At the B2GP-PLYP-D3(BJ)//ωB97X-D3(BJ) level, gaseous AlCl(OH) (name: chloro(hydroxo)aluminium) (remark: not checked against measurements) shows a vertical ionization potential of 8.50 eV, an adiabatic ionization potential of 7.53 eV, an EA_v of 1.39 eV, an adiabatic EA of 1.86 eV and a vertical electron detachment energy of the anion of 2.43 eV.
According to r2SCAN molecular dynamics, one impact of a neutral 42 eV Ar atom on graphite (0001) (incident along the normal, aimed at a point 0.1 Å from the highest C atom, on a line that passes 0.10 Å from C at the top and 1.36 Å from C at the top, slab at 0 K, depths below the host's highest atom, negative above it) (remark: one trajectory, not a mean) has a kinetic energy carried by the projectile 0.9 fs into the trajectory of 42.03 eV, a kinetic energy carried by the projectile 5.5 fs into the trajectory of 41.79 eV, a kinetic energy carried by the projectile 10.1 fs into the trajectory of 39.65 eV, a kinetic energy carried by the projectile 15 fs into the trajectory of 30.16 eV, a kinetic energy carried by the projectile 19.8 fs into the trajectory of 14.13 eV and a kinetic energy carried by the projectile 22.3 fs into the trajectory of 7.32 eV.
According to transition-state theory on ωB97M-V//r2SCAN+rVV10, methoxo(methyl)bis(methylcyclopentadienyl)hafnium adsorbed on a full inhibitor layer of trimethoxy(propyl)silane (bound by Si(nPr)(OMe)3 + H* → SiC5H13O2* + CH4O; 2.8 per nm²), less one molecule per cell, on amorphous SiO2 with 4.1×10¹⁴ OH/cm² (1.45 nm² cell, gas at 10 Pa) (remark: not checked against measurements; one patch of a glass that a learned potential made; the slab has a lower form; with estimated vibrations) has a log10 θeq of the intact molecule at 250 °C, neglecting reactions of -5.9.
At the LAK with a full core hole on r2SCAN geometries level, an O atom (neighbours Ga at 1.87 Å (which has 4 O), In at 2.22 Å (6 O), In at 2.32 Å (6 O)) in amorphous phase of In-Ga-Zn-O with 4:2:3 cation stoichiometry (defect-free, quenched sample 1, 1 eV broadening, energy scale calibrated to ZnO's measured peak) (remark: such values missed their lab check; a learned potential made the glass) shows an oxygen K-edge XAS onset (0.25 Mb cross-section threshold) of 531.44 eV, a spectral centroid Ec of the oxygen K-edge absorption in the range 528 to 548 eV of 537.81 eV, an oxygen K-edge absorption peak energy (1st of 2 peaks) of 533.0 eV and a photon energy of O K-edge absorption peak 2 of 2 of 536.6 eV.
According to HSE06, an Al vacancy in corundum (alumina) (charge 0, spin 3/2, about C3 symmetry, nucleus: O with 4 Al at 1.86 to 2.08 Å, 2.29 Å from the atom with the most spin, mean of 3 alike) (remark: the ground state is unsure) has a smallest-magnitude principal value of the ¹⁷O hyperfine tensor of -3.05 MHz, a principal component of A(¹⁷O) with the second-largest magnitude of -3.11 MHz, a ¹⁷O principal hyperfine coupling constant (largest in magnitude) of -27.8 MHz and an A_iso^core(¹⁷O) of 6.73 MHz.
At the r2SCAN + dilute-defect thermodynamics level, palladium silicide (Pd2Si) [P-62m] (0.2 at.% excess Si) (remark: this method missed its lab check on diffusion in compounds; the crystal distorts easily, so it may depend on the cell) shows an apparent activation energy for diffusion parallel to c by the Pd vacancy mechanism at 300 °C, formation and migration energies combined of 1.43 eV, an apparent activation energy for diffusion parallel to c by the Si vacancy mechanism at 300 °C, formation and migration energies combined of 1.99 eV, an effective activation energy of Pd interstitial diffusion along the c axis at 300 °C (formation + migration) of 2.33 eV and an effective activation energy of Si interstitial diffusion along the c axis at 300 °C (formation + migration) of 0.00 eV.
At the harmonic transition-state theory on r2SCAN+rVV10//rev-vdW-DF2 level, *CH3NHCH2 → *CH3NHCH + *H over Ru(0001) (remark: the same calculation in rev-vdW-DF2 missed its lab check on barriers) shows a log10(kf/s⁻¹) at 200 °C of 10.4, a log10(kf/s⁻¹) at 300 °C of 10.9, a log10(kf/s⁻¹) at 400 °C of 11.2 and a base-10 logarithm of the per-site reverse rate constant in s⁻¹ at 300 °C and unit coverages of 7.7.
According to r2SCAN with HSE06 band edges, K on Ga's site in zinc-blende GaAs [F-43m] (remark: spin-orbit coupling matters here, and is left out) has a (2−/−) double acceptor level above the valence band of 0.78 eV and a (2−/−) double acceptor level below the conduction band of 0.58 eV.
At the DD-PBE0 level, amorphous InGaZnO4 with an O vacancy (168-atom sample no. 6, Fermi level at the conduction band minimum, against ½O2) (remark: a learned potential made the glass; not checked against measurements) shows an E_f + Em (lowest formation energy, long-range migration barrier), q = +2 of 4.48 eV.
At the r2SCAN+rVV10 level, CH3F adsorbed on the Ir(111)(2×2)-O surface with O in fcc hollows at 1/4 ML (coverage 0.98 per nm², intact) (remark: not checked against measurements) shows an adsorption energy E_ads (negative = exothermic) of -0.49 eV.
According to transition-state theory on rev-vdW-DF2//r2SCAN+rVV10, the reaction SiH2Cl* → SiH2* + Cl* (decomposition of an adsorbed fragment; the group's Cl moves to a surface Si atom that is three or more bonds from its site, and its Si atom bonds to a surface Si atom that is two bonds from its site) at the two atoms of one dimer (Si-SiH2Cl and Si-Cl) on otherwise clean (2×1)-Si(001) with a lone Ge atom right below the active site (2.36 nm² cell) (remark: r2SCAN+rVV10 missed its lab check on barriers; a state with two lone dangling bonds may have a lower, spin-polarized form) has a lg(k/s⁻¹) at 400 °C of 7.9, a lg(k/s⁻¹) at 600 °C of 8.8, a lg(k/s⁻¹) at 800 °C of 9.4 and a lg(k/s⁻¹) at 1000 °C of 9.7.
At the ωB97M-V/SMD//B3LYP-D4 level, the aqueous-phase reaction of NH3 with SiH(SiH3)2-SiH3 (Si cluster model) that breaks the Si-Si bond (3 further explicit waters, etchant at 1 mol/L, direct path with no adduct) (remark: this method missed its lab check) shows a ΔGRC relative to isolated reactants (T = 25 °C) of 30.2 kJ mol⁻¹, a Gibbs energy of the transition state relative to the separated reactants (Si-N forms, Si-Si breaks and H transfer, 25 °C) of 150.5 kJ/mol and a ΔG(separated reactants → product complex) at 25 °C of 12.3 kJ mol⁻¹.
At the r2SCAN+rVV10 level, 4H-SiC(0001), with one H on each top Si atom, after adsorbing 6.1 HF per nm² (0.98 nm² cell) (remark: a rebuilt layer, which a real surface needn't reach; from a provisional projection; on the hexagonally stacked one of this polytype's two terraces) shows a mean ICOHP of the intact C–Si back bonds before modification, for surface C bonded to 1 H of the added atoms of -7.08 eV and a mean ICOHP of remaining carbon–silicon back bonds after the modification at surface C attached to 1 added H of -7.19 eV.
At the RPBE level, Cl at the Σ9 (114)[1-10] symmetric tilt grain boundary in fcc Cu (one solute atom per 1.08 nm²) (remark: only its sign in r2SCAN was checked against measurements) shows an effect of solute on work of separation, per solute atom, Rice-Wang (positive = cohesion-enhancing, negative = embrittling), without solute rearrangement to other surface sites of -2.30 eV.
According to r2SCAN+rVV10, CH2 on TiN(111) with surface NH groups at full coverage in the next nitrogen lattice positions (coverage 1.08 per nm², intact) (remark: an idealized termination; at best metastable, as a reacted form is lower in r2SCAN+rVV10) has a net atoms-in-molecules (Bader) charge on the adsorbate of 0.10 e, an adsorbate-induced work-function shift, Δφ of 0.15 eV and a size of the Hirshfeld-partitioned spin moment on the adsorbed species of 0.00 μ_B.
At the RPBE level, a C dangling bond back-bonded to three Si atoms near the interface of SiO2 on the polar faces of 4H-SiC (model 3) (0.8 Å into the 4H-SiC from interface 2, the C face, (000-1), of 4H-SiC against SiO2, total charge 0, reaction: C-H → bare C + H in a nearby bond) (remark: one path at one site in one model; the bonds that change differ from those named; the same calculation in HSE06 missed its lab check) shows a ΔE‡ (forward) of 3.42 eV, a reverse barrier of 0.29 eV and a reaction energy (negative = exothermic) of 3.13 eV.
According to transition-state theory on ωB97M-V//r2SCAN+rVV10, the reaction NH3(g) → NH2* + H* (dissociative adsorption; NH2 goes to the Al atom and H to the N atom) at two bonded surface atoms (bare Al and bare N) on bare AlN(10-10) surface (1.23 nm² cell) (remark: r2SCAN+rVV10 missed its lab check on barriers) has a log10 of the rate constant in s⁻¹ from the adsorbed state at 1100 °C of 10.7, a log10 of the rate constant in s⁻¹ from the adsorbed state at 1350 °C of 11.1 and a log10 of the rate constant in s⁻¹ from the adsorbed state at 1600 °C of 11.5.
At the optB88-vdW//rev-vdW-DF2 level, the reaction Si2H6* → 2 SiH3* on Ni/Si-terminated NiSi(111) precovered with 2.6 Si per nm² (1.16 nm² cell) (remark: not checked against measurements) shows a reaction energy at infinite separation of the adsorbed species of -0.95 eV.
According to DD-PBE0, interstitial F in amorphous In-Ga oxide (In:Ga = 2:1) (at a site where it rests at charge -1 as a fluoride ion, with F bonded to In at 2.25 Å, In at 2.25 Å, In at 2.42 Å, Fermi level at the conduction band minimum, against ½F2) (remark: a learned potential made the glass; not checked against measurements; one site in one model) has a defect formation energy, q = -1 of -3.38 eV.
At the r2SCAN level, Si3N4 [P63/m] (β-Si3N4-type structure, in biaxial tension in (0001), equal strains in the plane, free along its normal) shows a lowest Christoffel eigenvalue ρv² over all propagation directions (12% biaxial strain) of 55.8 GPa.
At the harmonic transition-state theory on r2SCAN+rVV10//rev-vdW-DF2 level, CH3CH(CH3)NCH* → CH3C(CH3)NCH* + H* on the Si-terminated CoSi2(111) surface (remark: the same calculation in rev-vdW-DF2 missed its lab check on barriers) shows a log10(kf/s⁻¹) at 200 °C of 1.5, a log10(kf/s⁻¹) at 300 °C of 3.5, a log10(kf/s⁻¹) at 400 °C of 4.8 and a base-10 logarithm of the per-site reverse rate constant in s⁻¹ at 300 °C and unit coverages of 4.6.
At the optB88-vdW//rev-vdW-DF2 level, TiI* → Ti* + I* on Al-terminated Al3Ti(110) (remark: the same calculation in rev-vdW-DF2 missed its lab check) shows an ETS − EIS, with the adsorbed reactant as initial state of 0.83 eV.
At the PBEsol ΔSCF on HSE06 geometries level, the mean line of the regular O atoms inside the amorphous Al2O3 in a stack of a-HfO2/a-Al2O3 stack (remark: one small model of the interface; the band offset between the layers probably has the wrong sign) shows an O 1s photoelectron binding energy Eb (from the a-HfO2 valence-band top, scale anchored to one experimental line) of 529.37 eV.
According to non-spin-polarized r2SCAN+rVV10//rev-vdW-DF2 in VASP, the reaction SiBrCl3* → SiBrCl2* + Cl* on TiSi(210) (remark: the same calculation in rev-vdW-DF2 missed its lab check; these minima needn't be the lowest) has a ΔE‡_fwd relative to the local minimum adjoining the TS on the reactant side of 0.407 eV and a reverse barrier from the local minimum just after the transition state of 1.381 eV.